Simulation summary

| compound | system | method | remark | segregation energy from its most stable site in bulk Cu (negative if bound) (most stable site) [eV] |
|---|---|---|---|---|
| O at the Σ11 (113)[1-10] symmetric tilt grain boundary in fcc Cu | 1.18 solute atoms per nm² | GGA-PBEsol | the same calculation in r2SCAN missed its lab check | -0.74 |